Computed values

Within ωB97X-D3(BJ), the transition state for the gas-phase ligand-exchange reaction TaI5 + AlH3 → TaHI4 + AlH2I (singlet PES, step 2/2) is found to have a Ta-I distance (bond that the reaction breaks) of 2.90 Å, a Ta-I Mayer bond order (bond that the reaction breaks) of 0.63, a Al-H distance (bond that the reaction breaks) of 1.86 Å, a Al-H Mayer bond order (bond that the reaction breaks) of 0.24, a Ta-H distance (bond that the reaction forms) of 1.78 Å and a Ta-H Mayer bond order (bond that the reaction forms) of 0.65.
the post-reaction complex of the abstraction TaI5 + CH3 → TaI4 + CH3I in the gas phase (doublet spin state) was studied in ωB97X-D3(BJ), where its Ta-I distance (bond that the reaction breaks) equals 2.86 Å, its Ta-I Mayer bond order (bond that the reaction breaks) equals 0.52, its C-I distance (bond that the reaction forms) equals 2.11 Å and its C-I Mayer bond order (bond that the reaction forms) equals 1.02.
Within ωB97X-D3(BJ), gas-phase silyl group transfer between TaI5 and SiH4 producing Ta(SiH3)I4 and HI is found to have a Ta-I distance (reacting bond in the first reactant) of 2.61 Å, a Ta-I Mayer bond order (reacting bond in the first reactant) of 1.26, a Hirshfeld charge on the Ta in the first reactant of 0.34 e, a H-Si distance (reacting bond in the second reactant) of 1.48 Å and a H-Si Mayer bond order (reacting bond in the second reactant) of 0.96.
Within ωB97X-D3(BJ), gaseous TaI2 (name: tantalum diiodide) (remark: a ground state's spin is unsure) is found to have a Ta-I distance (center to ligand) of 2.612 Å and a I-Ta-I angle of 180 degrees.
an intermediate in the gas-phase ligand-exchange reaction TaI5 + Al(CH3)3 → Ta(CH3)I4 + Al(CH3)2I (singlet state, old and new bonds both present) was studied in ωB97X-D3(BJ), where its Ta-I distance (bond that the reaction breaks) equals 2.85 Å, its Ta-I Mayer bond order (bond that the reaction breaks) equals 0.74, its Al-C distance (bond that the reaction breaks) equals 2.12 Å, its Al-C Mayer bond order (bond that the reaction breaks) equals 0.53, its Ta-C distance (bond that the reaction forms) equals 2.38 Å and its Ta-C Mayer bond order (bond that the reaction forms) equals 0.68.
the protonolysis reaction TaI5(g) + HCl(g) → TaClI4(g) + HI(g) was studied in ωB97X-D3(BJ), where its Ta-I distance (reacting bond in the first reactant) equals 2.61 Å, its Ta-I Mayer bond order (reacting bond in the first reactant) equals 1.26, its Hirshfeld charge on the Ta in the first reactant equals 0.34 e, its H-Cl distance (reacting bond in the second reactant) equals 1.28 Å and its H-Cl Mayer bond order (reacting bond in the second reactant) equals 0.99.
Within ωB97X-D3(BJ), the gas-phase ligand exchange TaCl5 + SiH2I2 → TaCl4I + SiH2ClI is found to have a Ta-I distance (new bond in the first product) of 2.61 Å, a Ta-I Mayer bond order (new bond in the first product) of 1.27, a Hirshfeld charge on the Ta in the first product of 0.54 e, a Si-Cl distance (new bond in the second product) of 2.04 Å, a Si-Cl Mayer bond order (new bond in the second product) of 1.18 and a Hirshfeld charge on the Si in the second product of 0.30 e.
Within ωB97X-D3(BJ), the reactant complex (RC) for the ligand-exchange reaction TaI5 + BH3 → TaHI4 + BH2I in the gas phase (singlet spin state) is found to have a Ta-I distance (bond that the reaction breaks) of 2.72 Å, a Ta-I Mayer bond order (bond that the reaction breaks) of 0.97, a B-H distance (bond that the reaction breaks) of 1.20 Å, a B-H Mayer bond order (bond that the reaction breaks) of 0.96, a Ta-H distance (bond that the reaction forms) of 3.71 Å and a Ta-H Mayer bond order (bond that the reaction forms) of 0.00.
the metathesis reaction TaBr5 + AlI3 → TaBr4I + AlBrI2 in the gas phase was studied in ωB97X-D3(BJ), where its Ta-I distance (new bond in the first product) equals 2.61 Å, its Ta-I Mayer bond order (new bond in the first product) equals 1.29, its Hirshfeld charge on the Ta in the first product equals 0.45 e, its Al-Br distance (new bond in the second product) equals 2.23 Å, its Al-Br Mayer bond order (new bond in the second product) equals 1.26 and its Hirshfeld charge on the Al in the second product equals 0.38 e.
Within ωB97X-D3(BJ), the reactant complex (RC) for the ligand-exchange reaction TaI5 + AlH(CH3)2 → TaHI4 + Al(CH3)2I in the gas phase (singlet spin state) is found to have a Ta-I distance (bond that the reaction breaks) of 2.73 Å, a Ta-I Mayer bond order (bond that the reaction breaks) of 0.95, a Al-H distance (bond that the reaction breaks) of 1.60 Å, a Al-H Mayer bond order (bond that the reaction breaks) of 0.89, a Ta-H distance (bond that the reaction forms) of 3.62 Å and a Ta-H Mayer bond order (bond that the reaction forms) of 0.04.